Computed values

monoclinic Ni3Pd2PtIr2Si4 (space group #6) by optB86b-vdW (remark: doubtful: it includes the strain energy of another functional's geometry) → energy of mixing from Pt3Pd2Ni3Si4 and Ir3Pd2Ni3Si4 in the Pm structure -10.25 meV/atom